Calculated properties

Formula; Space group; Method; Result
LiGe₂MoO₆; C2/c; r²SCAN+U; "number of electrons in occupied 4s states per Ge atom 0.5; normalized first moment of the occupied Ge 4s projected density of states about the VBM -8.62 eV; number of electrons in occupied 4p states per Ge atom 1.0; normalized first moment of the occupied Ge 4p projected density of states about the VBM -5.53 eV; number of electrons in occupied 4d states per Mo atom 4.1; normalized first moment of the occupied Mo 4d projected density of states about the VBM -2.53 eV"
K3IBrCl; P21/m; r²SCAN+rVV10; "number of electrons in occupied 3p states per Cl atom 5.8; normalized first moment of the occupied Cl 3p projected density of states about the VBM -1.11 eV"
cesium lutetium nickel oxide (CsLuNiO₃); Cmcm; r²SCAN+U; "number of electrons in occupied 5p states per Cs atom 5.9; normalized first moment of the occupied Cs 5p projected density of states about the VBM -8.06 eV; number of electrons in occupied 5d states per Lu atom 1.3; normalized first moment of the occupied Lu 5d projected density of states about the VBM -3.07 eV; number of electrons in occupied 4f states per Lu atom 14; normalized first moment of the occupied Lu 4f projected density of states about the VBM -2.19 eV"
NiIr₃ intermetallic; P4/mmm; DFT (r2SCAN); "number of electrons in occupied 3d states per Ni atom 8.7; centre of gravity of the occupied Ni 3d states with respect to the Fermi energy -2.03 eV; number of electrons in occupied 5d states per Ir atom 7.9; centre of gravity of the occupied Ir 5d states with respect to the Fermi energy -3.84 eV"
lanthanum aluminum germanide (La₂AlGe₂); C2/c; DFT (r2SCAN); "number of electrons in occupied 5d states per La atom 2.2; centre of gravity of the occupied La 5d states with respect to the Fermi energy -2.02 eV; number of electrons in occupied 4f states per La atom 0.2; centre of gravity of the occupied La 4f states with respect to the Fermi energy -1.50 eV; number of electrons in occupied 3p states per Al atom 1.9; centre of gravity of the occupied Al 3p states with respect to the Fermi energy -3.16 eV"
Hf2Fe3Sn; P63/mmc; DFT (r2SCAN); "number of electrons in occupied 5p states per Sn atom 3.2; centre of gravity of the occupied Sn 5p states with respect to the Fermi energy -3.81 eV"
yttrium indium nitride (Y₂InN); Cmcm; DFT (r2SCAN); "number of electrons in occupied 2p states per N atom 4.1; centre of gravity of the occupied N 2p states with respect to the Fermi energy -3.70 eV"
strontium hafnium oxide (SrHfO₃); Imma; DFT (r2SCAN); "number of electrons in occupied 5d states per Hf atom 1.8; normalized first moment of the occupied Hf 5d projected density of states about the VBM -2.72 eV; number of electrons in occupied 2p states per O atom 5.1; normalized first moment of the occupied O 2p projected density of states about the VBM -1.67 eV"
Ra2CePdO6; Fm-3m; DFT (r2SCAN); "number of electrons in occupied 5d states per Ce atom 1.7; normalized first moment of the occupied Ce 5d projected density of states about the VBM -2.87 eV; number of electrons in occupied 4f states per Ce atom 1.0; normalized first moment of the occupied Ce 4f projected density of states about the VBM -1.45 eV; number of electrons in occupied 4d states per Pd atom 7.9; normalized first moment of the occupied Pd 4d projected density of states about the VBM -3.36 eV"
Mg₈RuAg₂ intermetallic; Immm; DFT (r2SCAN); "number of electrons in occupied 4d states per Ru atom 8.2; centre of gravity of the occupied Ru 4d states with respect to the Fermi energy -1.47 eV; number of electrons in occupied 4d states per Ag atom 9.9; centre of gravity of the occupied Ag 4d states with respect to the Fermi energy -5.47 eV"
HfBaGeO₅; C2/c; DFT (r2SCAN); "number of electrons in occupied 5p states per Ba atom 5.9; normalized first moment of the occupied Ba 5p projected density of states about the VBM -9.94 eV; number of electrons in occupied 5d states per Hf atom 1.7; normalized first moment of the occupied Hf 5d projected density of states about the VBM -2.71 eV; number of electrons in occupied 4s states per Ge atom 0.5; normalized first moment of the occupied Ge 4s projected density of states about the VBM -6.74 eV"
ordered Mg₀.₂Zn₀.₈Rh; P4/mmm; DFT (r2SCAN); "number of electrons in occupied 4d states per Rh atom 8.7; centre of gravity of the occupied Rh 4d states with respect to the Fermi energy -1.86 eV; number of electrons in occupied 3d states per Zn atom 10; centre of gravity of the occupied Zn 3d states with respect to the Fermi energy -6.67 eV"
HfTiCoNi; F-43m; DFT (r2SCAN); "number of electrons in occupied 5d states per Hf atom 3.3; centre of gravity of the occupied Hf 5d states with respect to the Fermi energy -2.64 eV; number of electrons in occupied 3d states per Ti atom 2.9; centre of gravity of the occupied Ti 3d states with respect to the Fermi energy -2.08 eV; number of electrons in occupied 3d states per Co atom 7.8; centre of gravity of the occupied Co 3d states with respect to the Fermi energy -2.52 eV"
TiTa5C3; C2/m; DFT (r2SCAN); "number of electrons in occupied 3d states per Ti atom 2.8; centre of gravity of the occupied Ti 3d states with respect to the Fermi energy -2.40 eV; number of electrons in occupied 5d states per Ta atom 3.9; centre of gravity of the occupied Ta 5d states with respect to the Fermi energy -3.16 eV; number of electrons in occupied 2p states per C atom 3.3; centre of gravity of the occupied C 2p states with respect to the Fermi energy -4.80 eV"
Y₄NSe₂S; P2/m; DFT (r2SCAN); "number of electrons in occupied 3p states per S atom 4.6; centre of gravity of the occupied S 3p states with respect to the Fermi energy -5.70 eV"
La₂Ir₃PtAl₄ intermetallic; P4̄m2; DFT (r2SCAN); "number of electrons in occupied 5d states per La atom 2.1; centre of gravity of the occupied La 5d states with respect to the Fermi energy -2.97 eV; number of electrons in occupied 4f states per La atom 0.2; centre of gravity of the occupied La 4f states with respect to the Fermi energy -2.19 eV; number of electrons in occupied 5d states per Ir atom 8.2; centre of gravity of the occupied Ir 5d states with respect to the Fermi energy -2.84 eV"
3R-NbS₂; -; r²SCAN+rVV10; "number of electrons in occupied 4d states per Nb atom 4.0; number of electrons in occupied 3p states per S atom 4.4; normalized first moment of the occupied S 3p projected density of states about the VBM -2.93 eV"
C₁₆H₁₃FO₂S; P1̄; r²SCAN+rVV10; "number of electrons in occupied 3p states per S atom 2.8; normalized first moment of the occupied S 3p projected density of states about the VBM -5.26 eV; number of electrons in occupied 2p states per F atom 5.3; normalized first moment of the occupied F 2p projected density of states about the VBM -6.16 eV"
KTl₃C₄O₁₂; R32; DFT (r2SCAN); "number of electrons in occupied 3p states per K atom 6.0; centre of gravity of the occupied K 3p states with respect to the Fermi energy -12.47 eV; number of electrons in occupied 6s states per Tl atom 1.2; centre of gravity of the occupied Tl 6s states with respect to the Fermi energy -4.70 eV; number of electrons in occupied 6p states per Tl atom 0.7; centre of gravity of the occupied Tl 6p states with respect to the Fermi energy -6.00 eV"
La₆RuRh₂Pt intermetallic; R3; DFT (r2SCAN); "number of electrons in occupied 5d states per La atom 2.0; centre of gravity of the occupied La 5d states with respect to the Fermi energy -2.00 eV; number of electrons in occupied 4f states per La atom 0.2; centre of gravity of the occupied La 4f states with respect to the Fermi energy -2.01 eV; number of electrons in occupied 4d states per Ru atom 7.4; centre of gravity of the occupied Ru 4d states with respect to the Fermi energy -1.92 eV"
protactinium indium antimonide (Pa₂InSb₃); P4̄m2; r²SCAN+rVV10; "number of electrons in occupied 5s states per Sb atom 1.4; centre of gravity of the occupied Sb 5s states with respect to the Fermi energy -9.37 eV; number of electrons in occupied 5p states per Sb atom 3.2; centre of gravity of the occupied Sb 5p states with respect to the Fermi energy -2.68 eV"
Na2PtH4; I4/mmm; DFT (r2SCAN); "number of electrons in occupied 5d states per Pt atom 9.1; normalized first moment of the occupied Pt 5d projected density of states about the VBM -1.19 eV; number of electrons in occupied 1s states per H atom 1.3; normalized first moment of the occupied H 1s projected density of states about the VBM -2.37 eV"
Mn2NbGa; P4/mmm; DFT (r2SCAN); "number of electrons in occupied 4p states per Ga atom 2.6; centre of gravity of the occupied Ga 4p states with respect to the Fermi energy -3.55 eV"
thallium magnesium tin chloride (Tl₃Mg₂SnCl₉); P3̄m1; r²SCAN+rVV10; "number of electrons in occupied 3p states per Cl atom 5.6; normalized first moment of the occupied Cl 3p projected density of states about the VBM -2.63 eV"
LaAg₁₂ intermetallic; I4/mmm; DFT (r2SCAN); "number of electrons in occupied 5d states per La atom 2.2; centre of gravity of the occupied La 5d states with respect to the Fermi energy -2.39 eV; number of electrons in occupied 4f states per La atom 0.1; centre of gravity of the occupied La 4f states with respect to the Fermi energy -2.20 eV; number of electrons in occupied 4d states per Ag atom 9.9; centre of gravity of the occupied Ag 4d states with respect to the Fermi energy -4.81 eV"
Ti₂MnRh intermetallic; P4/mmm; DFT (r2SCAN); "number of electrons in occupied 3d states per Ti atom 2.8; centre of gravity of the occupied Ti 3d states with respect to the Fermi energy -2.36 eV; number of electrons in occupied 3d states per Mn atom 6.0; centre of gravity of the occupied Mn 3d states with respect to the Fermi energy -1.64 eV; number of electrons in occupied 4d states per Rh atom 8.3; centre of gravity of the occupied Rh 4d states with respect to the Fermi energy -3.56 eV"
PbSbF₇; P1̄; r²SCAN+rVV10; "number of electrons in occupied 5p states per Sb atom 0.8; normalized first moment of the occupied Sb 5p projected density of states about the VBM -4.91 eV; number of electrons in occupied 2p states per F atom 5.6; normalized first moment of the occupied F 2p projected density of states about the VBM -2.69 eV"
La₄PtIn₁₂ intermetallic; Im3̄m; DFT (r2SCAN); "number of electrons in occupied 5d states per La atom 2.4; centre of gravity of the occupied La 5d states with respect to the Fermi energy -2.14 eV; number of electrons in occupied 4f states per La atom 0.1; centre of gravity of the occupied La 4f states with respect to the Fermi energy -1.21 eV; number of electrons in occupied 5d states per Pt atom 9.0; centre of gravity of the occupied Pt 5d states with respect to the Fermi energy -3.48 eV"
W₄Al₁₁ intermetallic; P1̄; DFT (r2SCAN); "number of electrons in occupied 5d states per W atom 5.4; centre of gravity of the occupied W 5d states with respect to the Fermi energy -2.26 eV; number of electrons in occupied 3p states per Al atom 2.1; centre of gravity of the occupied Al 3p states with respect to the Fermi energy -3.83 eV"
cesium cerium fluoride (Cs₃CeF₆); Fm3̄m; r²SCAN+U; "number of electrons in occupied 5p states per Cs atom 6.0; normalized first moment of the occupied Cs 5p projected density of states about the VBM -9.97 eV; number of electrons in occupied 5d states per Ce atom 1.0; normalized first moment of the occupied Ce 5d projected density of states about the VBM -6.04 eV; number of electrons in occupied 4f states per Ce atom 1.2; normalized first moment of the occupied Ce 4f projected density of states about the VBM -0.53 eV"
Y4Ru3In; P4/mmm; DFT (r2SCAN); "number of electrons in occupied 4d states per Y atom 2.0; centre of gravity of the occupied Y 4d states with respect to the Fermi energy -1.95 eV; number of electrons in occupied 4d states per Ru atom 7.5; centre of gravity of the occupied Ru 4d states with respect to the Fermi energy -1.62 eV; number of electrons in occupied 5s states per In atom 1.1; centre of gravity of the occupied In 5s states with respect to the Fermi energy -6.07 eV"
HfZn₂Ga₅ intermetallic; C2/m; DFT (r2SCAN); "number of electrons in occupied 5d states per Hf atom 3.3; centre of gravity of the occupied Hf 5d states with respect to the Fermi energy -2.70 eV; number of electrons in occupied 3d states per Zn atom 10; centre of gravity of the occupied Zn 3d states with respect to the Fermi energy -7.70 eV; number of electrons in occupied 4s states per Ga atom 1.1; centre of gravity of the occupied Ga 4s states with respect to the Fermi energy -6.42 eV"